The Si<sub>i</sub> defect in 4H-silicon carbide (4H polytype, charge +1, spin 1/2, about C1 symmetry, nucleus: Si with 4 C at 1.87 to 1.89 Å, 2.93 Å from the atom with the most spin) was studied in HSE06 (remark: this charge is never the stable one; probably depends on the cell's size; sensitive to the k-mesh; rough, as it's sensitive to the k-mesh; the isotropic part lacks core polarization), where its ²⁹Si A-tensor principal component of least magnitude equals -40.2 MHz, its intermediate-magnitude principal value of the ²⁹Si hyperfine tensor equals -40.5 MHz and its largest-magnitude principal value of the ²⁹Si hyperfine tensor equals -44.0 MHz.

Ga<sub>Si</sub>–Pt<sub>Si</sub> in diamond cubic silicon (charge 0, spin 1/2, about Cs symmetry, nucleus: Si with 1 Pt at 2.33 Å and 3 Si at 2.35 to 2.39 Å, 2.33 Å from the atom with the most spin, mean of 2 alike) was studied in HSE06 (remark: the isotropic part lacks core polarization), where its ²⁹Si A-tensor principal component of least magnitude equals -11.9 MHz, its intermediate-magnitude principal value of the ²⁹Si hyperfine tensor equals -13.6 MHz and its largest-magnitude principal value of the ²⁹Si hyperfine tensor equals -32.1 MHz.